Calculated properties

Calculations on AlLaSi$_2$ (space group No. 164) with r²SCAN yield a bulk resistivity at room temperature of 29.0 uOhm cm. Calculations on Ta3Ni2Si (space group Fd-3m) with r²SCAN yield a bulk resistivity at room temperature of 260.0 uOhm cm.